Calculated properties

| crystal | symmetry | case | method | mean atomic volume [A^3/atom] |
|---|---|---|---|---|
| Ga2AlAg3S6 | P31m, #157 | P31m order with 33% unlike pairs | DFT-HSE06 | 18.7 |
| Rb3SbBr6 | Fm-3m, #225 | - | DFT-PBEsol | 42.0 |
| Mn2BaPSb | I4mm, #107 | - | DFT-PBEsol | 20.5 |
| Hg3Mg2S4Se | I-4m2, #119 | - | DFT-PBEsol | 25.0 |